{"formula": "Y2Sc2CSn2", "sg": "I4/mmm", "xc": "rVV10", "formation energy from the elements [eV per atom]": -0.81}
{"formula": "Gd3Na2InS6", "sg": "C2/m", "xc": "hybrid DFT (HSE06)", "formation energy from the elements [eV per atom]": -1.83}